{"formula": "BaThO3", "sg": "Pnma, No. 62", "case": "temperature: 1600", "xc": "PET-MAD, by classical dynamics at 300 K", "linear thermal expansion at 300 K in dynamics under a universal potential [10⁻⁶/K]": 10.2}
{"formula": "Pm2O3", "sg": "C2/m, No. 12", "case": "temperature: 1600", "xc": "PET-OMat, by classical dynamics at 300 K", "linear thermal expansion at 300 K in dynamics under a universal potential [10⁻⁶/K]": 12.1}
{"formula": "Ruddlesden-Popper Sr3Fe2O6", "case": "temperature: 1600", "xc": "PET-OMat, by classical dynamics at 300 K", "linear thermal expansion at 300 K in dynamics under a universal potential [10⁻⁶/K]": 15.9}
{"formula": "CaTiN2", "sg": "P2/c, No. 13", "case": "temperature: 800", "xc": "PET-MAD, by classical dynamics at 300 K", "linear thermal expansion at 300 K in dynamics under a universal potential [10⁻⁶/K]": 11.6}
{"formula": "LaPt2Al3", "sg": "C2/m", "case": "temperature: 1600", "xc": "PET-MAD, by classical dynamics at 300 K", "linear thermal expansion at 300 K in dynamics under a universal potential [10⁻⁶/K]": 12.3}
{"formula": "CeIrSi", "sg": "Pnma, No. 62", "case": "temperature: 1200", "xc": "PET-OMat, by classical dynamics at 300 K", "linear thermal expansion at 300 K in dynamics under a universal potential [10⁻⁶/K]": 11.9}
{"formula": "Np2Ir3In", "sg": "P63/mmc", "case": "temperature: 1600", "xc": "PET-OMat, by classical dynamics at 300 K", "linear thermal expansion at 300 K in dynamics under a universal potential [10⁻⁶/K]": 12.6}
{"formula": "LuPaRh2", "sg": "P21/c, No. 14", "case": "temperature: 1200", "xc": "PET-MAD, by classical dynamics at 300 K", "linear thermal expansion at 300 K in dynamics under a universal potential [10⁻⁶/K]": 11.0}
{"formula": "U3Ir4Ge4", "sg": "Immm, No. 71", "case": "temperature: 1200", "xc": "PET-OMat, by classical dynamics at 300 K", "linear thermal expansion at 300 K in dynamics under a universal potential [10⁻⁶/K]": 10.6}
{"formula": "MnNiAs", "sg": "F-43m, No. 216", "case": "temperature: 1200", "xc": "PET-OMat, by classical dynamics at 300 K", "linear thermal expansion at 300 K in dynamics under a universal potential [10⁻⁶/K]": 13.1}
{"formula": "Ba2NdFeO5", "sg": "P21/c", "case": "temperature: 1600", "xc": "PET-OMat, by classical dynamics at 300 K", "linear thermal expansion at 300 K in dynamics under a universal potential [10⁻⁶/K]": 15.7}
{"formula": "CeVB4", "sg": "Cmmm", "case": "temperature: 1200", "xc": "PET-OMat, by classical dynamics at 300 K", "linear thermal expansion at 300 K in dynamics under a universal potential [10⁻⁶/K]": 8.4}
{"formula": "UCr4C4", "sg": "I4/m, No. 87", "case": "temperature: 1600", "xc": "PET-OMat, by classical dynamics at 300 K", "linear thermal expansion at 300 K in dynamics under a universal potential [10⁻⁶/K]": 8.2}
{"formula": "Ta3Ni2SiC", "sg": "Fd-3m, No. 227", "case": "temperature: 1600", "xc": "PET-MAD, by classical dynamics at 300 K", "linear thermal expansion at 300 K in dynamics under a universal potential [10⁻⁶/K]": 8.2}
{"formula": "Zr15O2", "sg": "P-3, No. 147", "case": "temperature: 1200", "xc": "PET-MAD, by classical dynamics at 300 K", "linear thermal expansion at 300 K in dynamics under a universal potential [10⁻⁶/K]": 7.0}
{"formula": "VBO4", "sg": "I-4, No. 82", "case": "temperature: 1200", "xc": "PET-OMAD, by classical dynamics at 300 K", "linear thermal expansion at 300 K in dynamics under a universal potential [10⁻⁶/K]": -6.6}
{"formula": "Mn4VO5", "sg": "C2/m", "case": "temperature: 1200", "xc": "PET-OMat, by classical dynamics at 300 K", "linear thermal expansion at 300 K in dynamics under a universal potential [10⁻⁶/K]": 16.3}
{"formula": "Mn2CrF6", "sg": "P21, No. 4", "case": "temperature: 800", "xc": "PET-OMat, by classical dynamics at 300 K", "linear thermal expansion at 300 K in dynamics under a universal potential [10⁻⁶/K]": 12.0}
{"formula": "TlWSbO6", "sg": "Ima2, No. 46", "case": "temperature: 1200", "xc": "PET-MAD, by classical dynamics at 300 K", "linear thermal expansion at 300 K in dynamics under a universal potential [10⁻⁶/K]": 4.4}
{"formula": "LiGaSnF6", "sg": "Pc, No. 7", "case": "temperature: 800", "xc": "PET-MAD, by classical dynamics at 300 K", "linear thermal expansion at 300 K in dynamics under a universal potential [10⁻⁶/K]": 24.6}